Computed values

SrCo2GeP (I4mm) | r²SCAN | V/N 17.1 A^3/atom
La3Cu(100) surface (Imm2), 5.4 Å film | GGA-PBEsol | E_vac − EF 3.08 eV
La2Pd6P (R-3m), (0001) surface, 22.6 Å film | HSE (remark: doubtful: it includes the strain energy of another functional's geometry) | surface energy γ 0.92 J m⁻²
Li2Cd2Ag (P4/m) | r²SCAN | D(E) averaged from about 0.4 eV below to about 0.4 eV above EF 0.298 states/eV per atom
Y2NiAs2 (P63/mmc), (11-20) surface, 4.0 Å film | HSE03 | ionisation energy 4.40 eV
CaCuBi (P63mc), Te substituting for Bi, 1 in 8 | GGA-PBEsol | length of lattice vector a 4.584 angstrom | length of lattice vector c 7.574 angstrom | ⟨dNN⟩ (dopant site, 10-fold coordination) 3.141 angstrom | ΔV_atom/V_atom 0.123 %
Ca6Sn2O (P-3m1) | GGA-PBEsol | GH 28.47 GPa | VRH Young's modulus 69.35 GPa | elastic modulus C11 89.03 GPa | elastic modulus C12 21.26 GPa | elastic modulus C13 14.43 GPa | elastic modulus C33 90.73 GPa
MgCdSSe (P3m1), As at the S position (site 3 of 3), 1 in 9 | HSE | length of lattice vector a 4.226 angstrom | length of lattice vector c 20.32 angstrom | ⟨dNN⟩ (dopant site, 4-fold coordination) 2.662 angstrom | ΔV_atom/V_atom 1.124 %
La6ZrO12 (R-3), neutral antisite Zr on the La sublattice, 38-atom cell, from the pure elements | GGA-PBEsol | E_f -2.16 eV
LaRhNiP2(100) surface (P4/nmm), 6.1 Å film | HSE (remark: doubtful) | E_vac − EF 3.74 eV
ScGa4AlN6 (P3m1), neutral vacant N site (site 4 of 6), 36-atom cell, from the pure elements | GGA-PBEsol | E_f 3.58 eV
Hf5NbIn2(100) surface (I4/mmm), 4.3 Å film | GGA-PBEsol | surface energy γ 1.64 J m⁻²
RhCo4 (I4/mmm) | MACE-MPA-0 (machine-learned potential) | bulk modulus 211 GPa
Hf6N5(110) surface (C2/m), 9.1 Å film | r2SCAN+rVV10 | calculated band-gap energy 0.00 eV
TiNb3Co8 (P3m1), Ta at the Nb position (next to 12 Co and 4 Nb), 1 in 9 | r²SCAN (remark: doubtful) | D(E) averaged from about 0.4 eV below to about 0.4 eV above EF 1.212 states/eV per atom | spin polarisation near the Fermi level -20.70 % | M_tot per cell 36.04 μ_B | highest spin moment of any atom 1.775 μ_B
V4CrCo(110) surface (P4/mmm), 4.1 Å film | DFT-LDA | D(E) averaged from about 0.2 eV below to about 0.2 eV above EF 1.754 states/eV per atom